First-principles data

Ca11GaSb9 (space group Iba2); r2SCAN+rVV10 shifted to the HSE06 gap; refractive index at long wavelengths 3.47; electronic permittivity 12.1; refractive index at 589 nm 4.66; birefringence at long wavelengths 0.219; birefringence at 589 nm 0.928; onset of direct absorption at 1 per μm 1.56 eV
CsLiNbF6 (space group P312); r2SCAN shifted to the HSE06 gap; refractive index at long wavelengths 1.45; electronic permittivity 2.11; refractive index at 589 nm 1.46; birefringence at long wavelengths 0.002; birefringence at 589 nm 0.002; onset of direct absorption at 1 per μm 7.93 eV
Ba3Y2O5F2 (space group I4/mmm); r2SCAN shifted to the HSE06 gap; refractive index at long wavelengths 1.82; electronic permittivity 3.32; refractive index at 589 nm 1.85; birefringence at long wavelengths 0.015; birefringence at 589 nm 0.016; Abbe number 41
AsSe (space group P212121); r2SCAN+rVV10 shifted to the HSE06 gap; refractive index at long wavelengths 3.11; electronic permittivity 9.65; refractive index at 589 nm 3.87; birefringence at long wavelengths 0.295; birefringence at 589 nm 0.918; onset of direct absorption at 1 per μm 1.76 eV; vs measured: AsSe (amorphous): refractive index = 2.632 (film, at 1240 nm, as evaporated, transmission interference fringes)
La3ONS2 (space group C2/m); r2SCAN shifted to the HSE06 gap; refractive index at long wavelengths 2.32; electronic permittivity 5.39; refractive index at 589 nm 2.44; birefringence at long wavelengths 0.019; birefringence at 589 nm 0.014; Abbe number 15
FrTe2O6 (space group R-3m); r2SCAN shifted to the HSE06 gap; refractive index at long wavelengths 2.37; electronic permittivity 5.62; refractive index at 589 nm 3.04; birefringence at long wavelengths 0.372; birefringence at 589 nm 0.009; onset of direct absorption at 1 per μm 1.50 eV
TaVO4 (space group P21/c); r2SCAN+U shifted to the HSE06 gap; refractive index at long wavelengths 2.23; electronic permittivity 4.96; refractive index at 589 nm 2.32; birefringence at long wavelengths 0.093; birefringence at 589 nm 0.099; onset of direct absorption at 1 per μm 2.72 eV
Ca5Co3Si4O16 (space group P-1); r2SCAN+U shifted to the HSE06 gap; refractive index at long wavelengths 1.71; electronic permittivity 2.92; refractive index at 589 nm 1.73; birefringence at long wavelengths 0.021; birefringence at 589 nm 0.023; Abbe number 54
Cs3LaPm2S6 (space group C2/m); r2SCAN+rVV10 shifted to the HSE06 gap; refractive index at long wavelengths 2.17; electronic permittivity 4.69; refractive index at 589 nm 2.27; birefringence at long wavelengths 0.075; birefringence at 589 nm 0.094; Abbe number 14
LiBe2PH2 (space group P21/m); r2SCAN shifted to the HSE06 gap; refractive index at long wavelengths 2.19; electronic permittivity 4.80; refractive index at 589 nm 2.29; birefringence at long wavelengths 0.142; birefringence at 589 nm 0.177; Abbe number 18
Hg3Sb2Br2 (space group P-1); r2SCAN+rVV10 shifted to the HSE06 gap; refractive index at long wavelengths 3.50; electronic permittivity 12.3; refractive index at 589 nm 3.25; birefringence at long wavelengths 1.102; birefringence at 589 nm 0.610; onset of direct absorption at 1 per μm 1.25 eV
CaGe5Br12 (space group C2/m); r2SCAN+rVV10 shifted to the HSE06 gap; refractive index at long wavelengths 2.32; electronic permittivity 5.39; refractive index at 589 nm 2.46; birefringence at long wavelengths 0.087; birefringence at 589 nm 0.106; Abbe number 13